Calculated properties

| crystal | space group | system | method | DOS within ~0.4 eV of E_F [states/eV per atom] |
|---|---|---|---|---|
| V3W3N4 | P4mm | neutral W vacancy (site 3 of 3), 40-atom cell | HSE06 | 0.344 |
| intermetallic CaPtZnAl2 | I4mm | neutral vacant platinum site, supercell of 25 atoms | r²SCAN | 0.453 |